Simulation summary

Formula & Space group & System & Method & Remark & Result \\
\hline
zinc nitride Zn₃N₂ & No. 164 & - & r²SCAN & - & N(E) within ~0.2 eV of EF 0.028 states/eV per atom \\
intermetallic CuAl & No. 221 & +0.8% equibiaxial strain in (001) & r²SCAN & - & N(E) within ~0.2 eV of EF 0.277 states/eV per atom; mean Fermi velocity ⟨vF⟩ 8.953 10⁵ m/s \\
Hf2VMo2 & R-3m & +3.6% uniaxial strain along [11-20], other dimensions held & HSE & - & N(E) within ~0.2 eV of EF 0.734 states/eV per atom; ΔE vs. the undeformed cell 14.45 meV per atom; uniaxial tensile stress (negative in compression) 6.914 GPa \\
intermetallic Co₅Pt & No. 65 & - & GGA-PBEsol & - & N(E) within ~0.2 eV of EF 1.101 states/eV per atom; electron spin polarization in an energy window around EF -68.40 %; Hill shear modulus 116.4 GPa; polycrystalline Young's modulus (Hill) 301.4 GPa; largest atomic spin magnetic moment 1.719 μB; νH 0.294 \\
Sn₂CGe & No. 42 & - & WC & - & N(E) within ~0.2 eV of EF 0.308 states/eV per atom; mean Fermi velocity ⟨vF⟩ 7.576 10⁵ m/s \\
intermetallic CaRh₃Ga₂ & No. 191 & same cell size and shape as LaRh₃Ga₂ & r²SCAN & doubtful & N(E) within ~0.2 eV of EF 0.501 states/eV per atom \\
InGa4N2As3 & R3m & - & GGA-PBEsol & - & N(E) within ~0.2 eV of EF 0.097 states/eV per atom; Hill shear modulus 39.16 GPa; polycrystalline Young's modulus (Hill) 102.0 GPa; elastic constant C11 138.7 GPa; elastic constant C12 63.61 GPa; elastic constant C13 48.16 GPa \\
CoSn2 & I4/mcm & +1.5% uniaxial strain along [110] & LDA & - & N(E) within ~0.2 eV of EF 0.509 states/eV per atom; ΔE vs. the undeformed cell 2.231 meV per atom; uniaxial tensile stress (negative in compression) 2.774 GPa \\
Co2Si & Fm-3m & -1% biaxial strain in the (001) plane & OFR2 & - & N(E) within ~0.2 eV of EF 1.370 states/eV per atom; mean Fermi velocity ⟨vF⟩ 3.102 10⁵ m/s; electron spin polarization in an energy window around EF -29.62 %; largest atomic spin magnetic moment 0.190 μB; ΔE vs. the undeformed cell 2.526 meV per atom; ⟨σ∥⟩ (tension positive) -3.156 GPa \\
zirconium ruthenium silicide Zr₂RuSi₂ & No. 127 & - & GGA-PBEsol & - & N(E) within ~0.2 eV of EF 0.371 states/eV per atom; Hill shear modulus 93.49 GPa; polycrystalline Young's modulus (Hill) 239.3 GPa; elastic constant C11 269.7 GPa; elastic constant C12 175.8 GPa; elastic constant C13 121.3 GPa \\
gadolinium tin nitride GdSnN & No. 129 & - & mBEEF & - & N(E) within ~0.2 eV of EF 0.437 states/eV per atom; electron spin polarization in an energy window around EF 20.41 %; largest atomic spin magnetic moment 6.809 μB \\
calcium ruthenium antimonide CaRu₂Sb₂ & No. 139 & - & HSEsol & - & N(E) within ~0.2 eV of EF 0.249 states/eV per atom \\